DD-PBE0 on HSE06 geometries run on monoclinic HfO2 [P21/c], Ag on Hf's site, charge 0, spin 1/2, about C1 symmetry, nucleus: Ag with 4 O at 1.94 to 2.01 Å, part of the defect, 3.0 Å from the atom with the most spin finished: atomic spin population (Voronoi partitioning) = 0.004 electrons